DFT results

Sr2Pd4As3Sb (#115) was studied in r²SCAN, where its energy of formation equals -0.81 eV per atom. Measurements on Co3Sn2 (NiAs type, P63/mmc) find a formation enthalpy of -56.4 kJ/mol (298 K). Co3Sn2 (#123) was studied in r²SCAN, where its energy of formation equals 0.23 eV per atom. Zr2Ni2GeSb (#122) was studied in HSE06 (remark: doubtful: it includes the strain energy of another functional's geometry), where its energy of formation equals -0.84 eV per atom. Within r²SCAN+rVV10, Sn2PbS3 (#139) is found to have an energy of formation of -0.57 eV per atom. Zr2Rh4NiIr (Cmmm) was studied in vdW-DF-C09 (remark: doubtful: it includes the strain energy of another functional's geometry), where its energy of formation equals -0.68 eV per atom. Within PBEsol, Hf5Sc2N3 (R-3m) is found to have an energy of formation of -1.19 eV per atom. Within SevenNet-0 (machine-learned potential), Sc6Sn2O (#164) is found to have an energy of formation of -1.10 eV per atom. Within r²SCAN, U2Ru3Al (#194) is found to have an energy of formation of -0.39 eV per atom. Within PBEsol, Cs3AlF6 (#139) is found to have an energy of formation of -3.12 eV per atom. Within r²SCAN, MnZn3Te2Se2 (#35) (remark: not the ground state) is found to have an energy of formation of -0.63 eV per atom. Cu2ZnTiS4 (#31) was studied in PBEsol, where its energy of formation equals -0.76 eV per atom. Within OFR2, Ca3Ta2O3S4 (#173) is found to have an energy of formation of -2.20 eV per atom. Within r²SCAN+SOC, PdPtAuZn (#139) is found to have an energy of formation of -0.34 eV per atom. Ca2VInAl2S8 (P-42m) was studied in r²SCAN, where its energy of formation equals -1.47 eV per atom. TaW2Mo5 (P42/mmc) was studied in MS1, where its energy of formation equals -0.08 eV per atom. Within PET-OMat-S (machine-learned potential), MnAu9Ni2 (#123) is found to have an energy of formation of 0.02 eV per atom. RbNaMoF6 (P312) was studied in PBEsol, where its energy of formation equals -2.65 eV per atom. Ti6Mn5Al (Immm) was studied in SevenNet-0 (machine-learned potential), where its energy of formation equals -0.37 eV per atom. Ag2AlGaO4 (#12) was studied in PBEsol, where its energy of formation equals -1.69 eV per atom. UAu2Si2 (I4/mmm) was studied in PBEsol, where its energy of formation equals -0.24 eV per atom. Within WC, NbMnGa (#107) (remark: doubtful: it includes the strain energy of another functional's geometry) is found to have an energy of formation of -0.14 eV per atom. Ga6IrTeSe (P-62c) was studied in PET-MAD-S 1.6 (machine-learned potential), where its energy of formation equals -0.12 eV per atom. Within LAK, Hf5VC6 (C2/m) is found to have an energy of formation of -0.92 eV per atom. Within PET-OMAD-S (machine-learned potential), CdOsBr6 (#148) is found to have an energy of formation of -0.45 eV per atom. CaNiN (P42/mmc) was studied in HSE06, where its energy of formation equals -0.58 eV per atom. LuCu6S8 (#225) was studied in HSE06, where its energy of formation equals -0.38 eV per atom. Ba3B2Cr3O12 (#189) was studied in PBE+U, where its energy of formation equals -2.64 eV per atom. Within HSE06, CrPd12Zn3 (#123) (remark: doubtful: it includes the strain energy of another functional's geometry) is found to have an energy of formation of -0.36 eV per atom. Within r²SCAN, Si5Ge4Sn (#44) is found to have an energy of formation of 0.06 eV per atom. Within PET-MAD-S 1.6 (machine-learned potential), Ti2V2C3N (#166) is found to have an energy of formation of -1.08 eV per atom. Hf4SnC3 (#194) was studied in LDA (remark: doubtful: it includes the strain energy of another functional's geometry), where its energy of formation equals -0.96 eV per atom. Nb3TaMo4 (#123) was studied in WC (remark: doubtful: it includes the strain energy of another functional's geometry), where its energy of formation equals -0.14 eV per atom.